[hybrid DFT (HSE06)] HfZrO4 (space group Pc, No. 7), N on the O site complexed with Ga on the Hf site (NO–GaHf), polar orthorhombic phase, Hf and Zr in alternate (001) planes, charge +1, spin 1/2, on the O site with 2 Hf and 1 Zr at a mean 2.11 Å, about C1 symmetry, nucleus: O with 1 N at 1.38 Å, 1 Hf at 2.14 Å and 1 Zr at 2.31 Å, 1.38 Å from the atom with the most spin: net p spin on the atom (in its PAW sphere) = 0.089 electrons
[hybrid DFT (HSE06)] wurtzite AlN (space group P63mc), Au on Al's site, charge -1, spin 1/2, about C3v symmetry, nucleus: N with 4 Al at 1.88 to 1.91 Å, 4.78 Å from the atom with the most spin, mean of 3 alike: net p spin on the atom (in its PAW sphere) = 0.010 electrons
[hybrid DFT (HSE06)] alpha-Al2O3 (space group R-3c, No. 167), Os on the Al site (OsAl), charge -2, spin 1/2, about C1 symmetry, nucleus: O with 3 Al at 1.74 to 1.89 Å and 1 Os at 2.39 Å, 2.39 Å from the atom with the most spin (remark: this charge is never the stable one): net p spin on the atom (in its PAW sphere) = 0.097 electrons
[hybrid DFT (HSE06)] m-HfO2, interstitial Li atom complexed with Si on the Hf site (Li_i–Si_Hf), charge 0, spin 1/2, about C1 symmetry, nucleus: O with 1 Li at 2.04 Å and 3 Hf at 2.10 to 2.15 Å, 2.87 Å from the atom with the most spin (remark: this charge is never the stable one): net p spin on the atom (in its PAW sphere) = 0.023 electrons
[hybrid DFT (HSE06)] GaN, Sc on the Ga site complexed with Cd on the Ga site (ScGa–CdGa), charge 0, spin 1/2, about Cs symmetry, nucleus: N with 2 Ga at 1.89 Å, 1 Sc at 2.04 Å and 1 Cd at 2.14 Å, 3.49 Å from the atom with the most spin: net p spin on the atom (in its PAW sphere) = 0.047 electrons
[hybrid DFT (HSE06)] β-Si3N4, Cd on the Si site (CdSi), charge 0, spin 1, about Cs symmetry, nucleus: N with 2 Si at 1.73 Å and 1 Cd at 2.10 Å, with the most spin: net p spin on the atom (in its PAW sphere) = 0.492 electrons
[hybrid DFT (HSE06)] hexagonal La2O3 (space group P-3m1), Y on La's site next to a vacancy of O, charge +1, spin 1/2, on the O site with 6 La at a mean 2.73 Å, about Cs symmetry, nucleus: O with 1 Y at 2.26 Å and 3 La at 2.37 to 2.50 Å, 3.65 Å from the atom with the most spin, mean of 2 alike: net p spin on the atom (in its PAW sphere) = 0.006 electrons
[hybrid DFT (HSE06)] zircon-type ZrSiO4, vacant O site (VO), charge +1, spin 1/2, about Cs symmetry, nucleus: O with 1 Si at 1.61 Å and 2 Zr at 2.15 to 2.30 Å, 1.61 Å from the atom with the most spin, mean of 2 alike (remark: this charge is never the stable one): net p spin on the atom (in its PAW sphere) = 0.042 electrons
[hybrid DFT (HSE06)] Si2N2O (space group Cmc21), B on Si's site next to F on O's site, charge -1, spin 1/2, about C1 symmetry, nucleus: N with 3 Si at 1.69 to 1.79 Å, 1.79 Å from the atom with the most spin (remark: this charge is never the stable one): net p spin on the atom (in its PAW sphere) = 0.013 electrons
[hybrid DFT (HSE06)] monoclinic ZrO2 (space group P21/c, No. 14), Ti on the Zr site complexed with Hf on the Zr site (TiZr–HfZr), charge -1, spin 1/2, about C1 symmetry, nucleus: O with 2 Zr at 2.01 to 2.12 Å and 1 Ti at 2.05 Å, 2.05 Å from the atom with the most spin: net p spin on the atom (in its PAW sphere) = -0.001 electrons
[hybrid DFT (HSE06)] monoclinic Ga2O3, Zn on the Ga site complexed with Mg on the Ga site (ZnGa–MgGa), charge -1, spin 1/2, on the Ga site with 4 O at a mean 1.84 Å and the Ga site with 6 O at a mean 2.00 Å, about C1 symmetry, nucleus: O with 3 Ga at 1.86 to 1.99 Å, 2.53 Å from the atom with the most spin: net p spin on the atom (in its PAW sphere) = 0.110 electrons
[hybrid DFT (HSE06)] tetragonal SrTiO3, Co on the Ti site (CoTi), charge +1, spin 1, about C1 symmetry, nucleus: O with 1 Ti at 1.88 Å, 1 Co at 1.99 Å and 3 Sr at 2.68 to 2.77 Å, 1.99 Å from the atom with the most spin (remark: a lower, rearranged state exists; some of the distortion may be the host's own): net p spin on the atom (in its PAW sphere) = -0.016 electrons
[hybrid DFT (HSE06)] hafnon (HfSiO4), Bi on the Hf site (BiHf), charge 0, spin 1/2, about D2d symmetry, nucleus: O with 1 Si at 1.63 Å, 1 Hf at 2.12 Å and 1 Bi at 2.35 Å, 2.35 Å from the atom with the most spin, mean of 4 alike: net p spin on the atom (in its PAW sphere) = 0.052 electrons
[hybrid DFT (HSE06)] C-type Y2O3, interstitial H atom complexed with Ca on the Y site (H_i–Ca_Y), charge -1, spin 1/2, on the Y site with 6 O at a mean 2.28 Å, about C1 symmetry, nucleus: O with 1 H at 2.09 Å, 3 Y at 2.24 to 2.32 Å and 1 Ca at 2.38 Å, 2.09 Å from the atom with the most spin (remark: this charge is never the stable one): net p spin on the atom (in its PAW sphere) = 0.176 electrons
[hybrid DFT (HSE06)] MgO, N on the O site complexed with F on the O site (NO–FO), charge +1, spin 1/2, about C2 symmetry, nucleus: O with 6 Mg at 2.09 to 2.12 Å, 2.97 Å from the atom with the most spin, mean of 2 alike: net p spin on the atom (in its PAW sphere) = 0.023 electrons
[hybrid DFT (HSE06)] ZnO, Na on the Zn site complexed with N on the O site (NaZn–NO), charge +2, spin 1, about C1 symmetry, nucleus: N with 1 O at 1.25 Å, 2 Zn at 2.08 to 2.10 Å and 1 Na at 2.77 Å, part of the defect and with the most spin: net p spin on the atom (in its PAW sphere) = 0.787 electrons
[hybrid DFT (HSE06)] α-quartz SiO2 (space group P3221), C on O's site next to interstitial K, charge 0, spin 1/2, about C1 symmetry, nucleus: O with 2 Si at 1.61 to 1.62 Å, 2.78 Å from the atom with the most spin: net p spin on the atom (in its PAW sphere) = 0.023 electrons
[hybrid DFT (HSE06)] BN (space group F-43m), Si on B's site next to a vacancy of B, charge 0, spin 1, about Cs symmetry, nucleus: N with 3 B at 1.50 to 1.52 Å, 2.8 Å from the atom with the most spin, mean of 2 alike: net p spin on the atom (in its PAW sphere) = 0.330 electrons
[hybrid DFT (HSE06)] rutile SnO2, C on the O site (CO), charge +3, spin 1/2, about C1 symmetry, nucleus: O with 3 Sn at 2.04 to 2.06 Å, 2.67 Å from the atom with the most spin (remark: this charge is never the stable one; a lower, rearranged state exists): net p spin on the atom (in its PAW sphere) = 0.039 electrons
[hybrid DFT (HSE06)] rutile GeO2 (space group P42/mnm, No. 136), Zn on the Ge site (ZnGe), charge 0, spin 1, about Cs symmetry, nucleus: O with 2 Ge at 1.83 Å and 1 Zn at 1.98 Å, 2.81 Å from the atom with the most spin, mean of 2 alike: net p spin on the atom (in its PAW sphere) = 0.062 electrons